Simulation summary

crystal; symmetry; case; method; result
MoPt5Cu4; P4/mmm; palladium at the platinum position (site 2 of 3), x_Pd = 20%; HISS; D(E) averaged from about 0.4 eV below to about 0.4 eV above EF 0.425 states/eV per atom
Cr6AlP; Pm-3; chlorine at the phosphorus position, 1 out of 4; MS-PBEl; D(E) averaged from about 0.4 eV below to about 0.4 eV above EF 0.743 states/eV per atom
Co2NiAl5; R-3m; -; LAK; "D(E) averaged from about 0.4 eV below to about 0.4 eV above EF 0.508 states/eV per atom; spin polarization near EF -42.14 %; maximum local spin moment 1.860 μ_B"
L12 TaRh3; Pm-3m; -; OFR2; D(E) averaged from about 0.4 eV below to about 0.4 eV above EF 0.612 states/eV per atom
In4AlN2As3; Cm; cadmium at the indium position (next to 4 As), 1 out of 12; HSE06; D(E) averaged from about 0.4 eV below to about 0.4 eV above EF 0.101 states/eV per atom
MgY2Pd3Al4; P-4m2; -; LAK; D(E) averaged from about 0.4 eV below to about 0.4 eV above EF 0.539 states/eV per atom
TaIr; Pmma; W substituting for Ir (site 1 of 2), 16.7% W; HSE06; D(E) averaged from about 0.4 eV below to about 0.4 eV above EF 0.536 states/eV per atom
InGeGaTe3; P3m1; neutral tellurium-site vacancy (next to 3 Ga and 3 Ge), 24-atom supercell; LDA; D(E) averaged from about 0.4 eV below to about 0.4 eV above EF 0.400 states/eV per atom
Ca2Mg3La; P4/mmm; -; vdW-DF-cx; D(E) averaged from about 0.4 eV below to about 0.4 eV above EF 0.935 states/eV per atom
Ca2Zn3Ga4Si; P-4m2; neutral Zn vacancy (5-fold site), 30-atom cell; r2SCAN; D(E) averaged from about 0.4 eV below to about 0.4 eV above EF 0.274 states/eV per atom
WMoGeSi3; P4/mmm; -; HISS; D(E) averaged from about 0.4 eV below to about 0.4 eV above EF 0.065 states/eV per atom
Hf2PtGa2; C2/m; yttrium at the hafnium position (10-fold site), 1 out of 12; optB88-vdW; D(E) averaged from about 0.4 eV below to about 0.4 eV above EF 0.601 states/eV per atom
Sn2In3AuS8; R3m; neutral S vacancy (next to 3 In and 1 Sn), 28-atom cell; PBEsol; D(E) averaged from about 0.4 eV below to about 0.4 eV above EF 0.118 states/eV per atom
ScAg2Sb; P4/mmm; tantalum at the scandium position, 1 out of 8; HSE06; D(E) averaged from about 0.4 eV below to about 0.4 eV above EF 0.261 states/eV per atom
MgLaPd2Ga; I-4m2; silicon at the gallium position, 1 out of 5; HSE06; D(E) averaged from about 0.4 eV below to about 0.4 eV above EF 0.489 states/eV per atom
Ni2SnAs; Pmmn; germanium at the tin position, 1 out of 8; optB88-vdW; D(E) averaged from about 0.4 eV below to about 0.4 eV above EF 0.527 states/eV per atom